Q: What does PBEsol+DMFT give for SrRuZn [P-6m2]?
A: The largest paramagnetic-state d-shell local moment at long times is 0.348 μ_B, the largest instantaneous d-shell magnetic moment is 1.352 μ_B and the quasiparticle mass enhancement 1/Z is 1.434.

Q: What does PBEsol+DMFT give for Co₃InN [Pm-3m]?
A: The largest paramagnetic-state d-shell local moment at long times is 0.546 μ_B, the largest instantaneous d-shell magnetic moment is 1.495 μ_B and the quasiparticle mass enhancement 1/Z is 2.134.

Task: estimate the PBEsol+DMFT result for L12 VNi₃ [Pm-3m].
Answer: largest paramagnetic-state d-shell local moment at long times 1.007 μ_B, largest instantaneous d-shell magnetic moment 2.086 μ_B and quasiparticle mass enhancement 1/Z 1.741

Q: What does PBEsol+DMFT give for PtCo₄Pd [P2/m]?
A: The largest paramagnetic-state d-shell local moment at long times is 1.205 μ_B, the largest instantaneous d-shell magnetic moment is 1.767 μ_B and the quasiparticle mass enhancement 1/Z is 2.831.